gas-phase insertion pathway from SiH2I2 + SiCl2 to SiHCl2SiHI2 by ωB97X-D3(BJ) -> Hirshfeld charge on the less positive Si at the reaction site in the product 0.15 e, Hirshfeld charge on the more positive Si at the reaction site in the product 0.24 e
gas-phase insertion pathway from SiH2(CH3)2 + SiH2 to CH3SiH(CH3)SiH3 by ωB97X-D3(BJ) -> Hirshfeld charge on the less positive Si at the reaction site in the product 0.18 e, Hirshfeld charge on the more positive Si at the reaction site in the product 0.26 e
the gas-phase insertion SiHCl3 + SiH2 → SiH3SiCl3 by ωB97X-D3(BJ) -> Hirshfeld charge on the less positive Si at the reaction site in the product 0.22 e, Hirshfeld charge on the more positive Si at the reaction site in the product 0.26 e
gas-phase insertion pathway from SiCl(CH3)3 + SiH2 to CH3Si(CH3)2SiH2Cl by ωB97X-D3(BJ) -> Hirshfeld charge on the less positive Si at the reaction site in the product 0.22 e, Hirshfeld charge on the more positive Si at the reaction site in the product 0.29 e
gas-phase insertion pathway from SiF4 + SiH2 to SiH2FSiF3 by ωB97X-D3(BJ) -> Hirshfeld charge on the less positive Si at the reaction site in the product 0.37 e, Hirshfeld charge on the more positive Si at the reaction site in the product 0.50 e
gas-phase reaction Si(CH3)3(NHSi(CH3)3) + cyclo[OSiH2OSiH2] → Si(CH3)3(NHSiH2OSiH2OSi(CH3)3), second reactant: a molecular model of a siloxane ring of two Si; surface modeled: silica by ωB97X-D3(BJ) -> Hirshfeld charge on the less positive Si at the reaction site in the product 0.44 e, Hirshfeld charge on the more positive Si at the reaction site in the product 0.45 e